{"compound": "tetragonal Zn3Ti2", "space_group": "I4/mmm", "method": "r²SCAN", "interband part of Im ε(ω) at a photon energy of 3 eV": 15, "interband part of Im ε(ω) at a photon energy of 5 eV": 8.6}
{"compound": "rhombohedral Cu4Ni", "space_group": "R-3m", "method": "r²SCAN", "interband part of Im ε(ω) at a photon energy of 3 eV": 8.4, "interband part of Im ε(ω) at a photon energy of 5 eV": 5.8}
{"compound": "cubic Mn4MoTa", "space_group": "F-43m", "method": "r²SCAN", "interband part of Im ε(ω) at a photon energy of 0.5 eV": 72, "interband part of Im ε(ω) at a photon energy of 0.75 eV": 51, "interband part of Im ε(ω) at a photon energy of 1 eV": 41, "interband part of Im ε(ω) at a photon energy of 1.25 eV": 39, "interband part of Im ε(ω) at a photon energy of 1.5 eV": 38, "interband part of Im ε(ω) at a photon energy of 2 eV": 29}
{"compound": "monoclinic Al2Ba3Sb4", "space_group": "C2/m", "method": "r2SCAN+rVV10", "interband part of Im ε(ω) at a photon energy of 0.5 eV": 2.1, "interband part of Im ε(ω) at a photon energy of 0.75 eV": 1.5, "interband part of Im ε(ω) at a photon energy of 1 eV": 1.9, "interband part of Im ε(ω) at a photon energy of 1.25 eV": 4.0, "interband part of Im ε(ω) at a photon energy of 1.5 eV": 5.7, "interband part of Im ε(ω) at a photon energy of 2 eV": 9.1}
{"compound": "hexagonal In3Pt2RhLa3", "space_group": "P-62m", "method": "r²SCAN", "interband part of Im ε(ω) at a photon energy of 3 eV": 12, "interband part of Im ε(ω) at a photon energy of 5 eV": 8.2}
{"compound": "rhombohedral Nb6C3N", "space_group": "R3", "method": "r²SCAN", "interband part of Im ε(ω) at a photon energy of 3 eV": 15, "interband part of Im ε(ω) at a photon energy of 5 eV": 11}
{"compound": "cubic Re7U4Si6", "space_group": "Im-3m", "method": "r²SCAN", "interband part of Im ε(ω) at a photon energy of 3 eV": 19, "interband part of Im ε(ω) at a photon energy of 5 eV": 12}
{"compound": "Y2Ni2Zn3", "space_group": "C2/m", "method": "r²SCAN", "interband part of Im ε(ω) at a photon energy of 3 eV": 13, "interband part of Im ε(ω) at a photon energy of 5 eV": 6.1}